[SevenNet-0 (machine-learned potential)] AlGaNP (space group P-6m2): shear modulus (VRH average) = 22.90 GPa, Hill Young's modulus EH = 64.39 GPa, elastic constant C11 = 188.7 GPa, elastic constant C12 = 178.7 GPa, elastic constant C13 = 51.58 GPa, elastic constant C33 = 148.3 GPa
[MACE-MPA-0 (machine-learned potential)] Nb₃N₂O₃ (space group Cmc2₁) (remark: doubtful: it relaxed to a cell whose proportions differ from the given one's by over 8%): shear modulus (VRH average) = 37.94 GPa, Hill Young's modulus EH = 104.3 GPa